## trigonal CoIr₂Sc₃ [P3̄m1, no. 164]
r²SCAN results
DOS within ~0.4 eV of EF: 0.335 states/eV per atom
electron spin polarization in an energy window around EF: 7.61 %
maximum site-projected spin moment: 1.361 μB

## Ti3C2Si [P63/mmc]
LDA results
DOS within ~0.4 eV of EF: 0.317 states/eV per atom

## monoclinic CdSb₅Si₂Ti₄ [C2, no. 5], close pair
HSE03+SOC results
DOS within ~0.4 eV of EF: 0.463 states/eV per atom

## cubic CsO₆Te₂ [Fd3̄m, no. 227], neutral V_Te, 36-atom cell
HSE06 results
remark: doubtful: the run may have ended in a false, metastable or unconverged electronic or spin state
DOS within ~0.4 eV of EF: 0.323 states/eV per atom

## Mo3VTe8 [Imm2], neutral Mo-on-Te antisite (site 3 of 4), 24-atom cell
r2SCAN+rVV10 results
DOS within ~0.4 eV of EF: 0.388 states/eV per atom
electron spin polarization in an energy window around EF: -3.16 %
total spin magnetic moment of the cell: 2.419 μB
maximum site-projected spin moment: 1.406 μB

## Mn2FePtNi4Pd4 [P1]
HSE12s results
DOS within ~0.4 eV of EF: 0.225 states/eV per atom
electron spin polarization in an energy window around EF: 3.96 %
maximum site-projected spin moment: 4.442 μB

## SrMg4La5 [P4/mmm], neutral Mg-on-La antisite (13-fold site), 40-atom cell
r²SCAN results
DOS within ~0.4 eV of EF: 1.099 states/eV per atom

## Sc6Pd5In [C2/m], neutral Sc vacancy (next to 1 In, 7 Pd and 6 Sc), 24-atom cell
r2SCAN+SOC results
DOS within ~0.4 eV of EF: 0.669 states/eV per atom

## tetragonal Ge₃HfLa₂Rh₄ [P4̄m2, no. 115], neutral Hf_Rh (site 2 of 3), 30-atom cell
PBEsol results
DOS within ~0.4 eV of EF: 0.645 states/eV per atom

## trigonal Ga₆NZr₁₀ [P3̄1m, no. 162], neutral V_Zr (site 3 of 3), 34-atom cell
r2SCAN+D3(BJ) results
DOS within ~0.4 eV of EF: 0.743 states/eV per atom

## SrZn4Ge3 [P4/mmm], neutral Ge vacancy (5-fold site), 32-atom cell
r²SCAN results
DOS within ~0.4 eV of EF: 0.217 states/eV per atom

## orthorhombic ClI₂Zr [Ama2, no. 40]
r2SCAN+D3(BJ) results
DOS within ~0.4 eV of EF: 0.445 states/eV per atom

## monoclinic Al₇Cu₂LaY₂ [C2/m, no. 12], neutral La_Y, 36-atom cell
SG4 results
DOS within ~0.4 eV of EF: 0.417 states/eV per atom

## TaMoSi [P-62m], Sb substituting for Si (6-fold site), 1 in 9
HSE06 results
DOS within ~0.4 eV of EF: 0.229 states/eV per atom

## orthorhombic Ir₂LaSi₂ [Fmmm, no. 69]
BLYP results
DOS within ~0.4 eV of EF: 0.402 states/eV per atom

## orthorhombic GeNi₄Sb₃Y₂ [C222, no. 21]
LDA results
DOS within ~0.4 eV of EF: 0.459 states/eV per atom

## rhombohedral Fe₃Mg₂P [R3̄m, no. 166], Zn_Fe, 1 in 12
r²SCAN results
remark: not the ground state
DOS within ~0.4 eV of EF: 0.608 states/eV per atom
electron spin polarization in an energy window around EF: -36.62 %
total spin magnetic moment of the cell: 23.75 μB
maximum site-projected spin moment: 2.486 μB

## NiSbYb half-Heusler, Co_Ni, 1 in 8
EV93 results
remark: 4f moments left out
DOS within ~0.4 eV of EF: 0.933 states/eV per atom
electron spin polarization in an energy window around EF: -11.48 %
total spin magnetic moment of the cell: 2.778 μB
maximum site-projected spin moment: 1.400 μB

## trigonal Al₂Co₈NbTi [P3m1, no. 156], neutral Ti_Al (next to 3 Al, 12 Co and 1 Ti), 36-atom cell
BEEF-vdW results
DOS within ~0.4 eV of EF: 1.285 states/eV per atom
electron spin polarization in an energy window around EF: -29.13 %
total spin magnetic moment of the cell: 19.4 μB
maximum site-projected spin moment: 1.273 μB

## hexagonal C₇Mo₅W₂ [P6̄m2, no. 187]
r2SCAN+SOC results
DOS within ~0.4 eV of EF: 0.197 states/eV per atom

## monoclinic B₃Nb [C2/c, no. 15], Ta_Nb, 8.33% Ta
HSE06 results
DOS within ~0.4 eV of EF: 0.192 states/eV per atom

## tetragonal NbPt₈ [I4/mmm, no. 139], neutral Oᵢ, 27-atom cell
r²SCAN results
DOS within ~0.4 eV of EF: 0.735 states/eV per atom

## hexagonal CuMg₃Y₂ [P6₃/mmc, no. 194]
PBEsol results
DOS within ~0.4 eV of EF: 1.052 states/eV per atom

## cubic CoRh₇ [Fm3̄m, no. 225], Ni_Co, 1 in 4
PBEsol results
remark: not the ground state
DOS within ~0.4 eV of EF: 1.381 states/eV per atom
electron spin polarization in an energy window around EF: 2.50 %
total spin magnetic moment of the cell: 10.47 μB
maximum site-projected spin moment: 1.857 μB

## Zr5C3Sn2 [C2/m], N substituting for C (site 2 of 2), 1 in 9
r²SCAN results
DOS within ~0.4 eV of EF: 0.324 states/eV per atom

## tetragonal SnTa₃V₄ [P4/mmm, no. 123]
r²SCAN results
DOS within ~0.4 eV of EF: 1.099 states/eV per atom

## tetragonal CaP₂Pt₄ [P4₂/mnm, no. 136], neutral V_Pt, 28-atom cell
HISS results
DOS within ~0.4 eV of EF: 0.333 states/eV per atom

## tetragonal GeRh₂SiSr [I4mm, no. 107], neutral V_Si, 25-atom cell
r2SCAN+SOC results
DOS within ~0.4 eV of EF: 0.378 states/eV per atom

## Y2CuTe [P21/m], Cd substituting for Cu, 1 in 8
PBEsol results
DOS within ~0.4 eV of EF: 0.738 states/eV per atom

## tetragonal MoO₅V [P4/n, no. 85], Lu_Mo, 1 in 4
PBEsol results
remark: doubtful: the average over energy may be far from the value at the Fermi level itself, and can even change the other way
DOS within ~0.4 eV of EF: 0.156 states/eV per atom

## monoclinic Cu₂LaMgSi₂ [C2/m, no. 12], neutral V_Mg, 24-atom cell
LDA results
DOS within ~0.4 eV of EF: 0.426 states/eV per atom

## orthorhombic In₂IrO₆ [Pnnm, no. 58], neutral V_O (next to 1 Ir), 36-atom cell
SOGGA results
DOS within ~0.4 eV of EF: 0.555 states/eV per atom